Q: What does r²SCAN give for Ti2V2Si3Ge in Pm (-1% uniaxial strain along [010])?
A: The cell volume per atom is 14.1 Å^3/atom.

Task: estimate the vdW-DF-C09 result for MoNbS2Se2 in P3m1 (on the lattice of MoReS2Se2).
Answer: electronic DOS in a window of about ±0.2 eV centered on the Fermi energy 0.490 states/eV per atom

Task: estimate the r²SCAN+SOC result for RbGaCuN$_2$ in P$\bar{4}$m2.
Answer: electronic DOS in a window of about ±0.2 eV centered on the Fermi energy 0.769 states/eV per atom

Task: estimate the LDA result for ZrTiSi2 in Pmn21 (-4.5% uniaxial strain along [010]) (remark: doubtful: the average over energy may be far from the value at the Fermi level itself, and can even change the other way).
Answer: electronic DOS in a window of about ±0.2 eV centered on the Fermi energy 0.306 states/eV per atom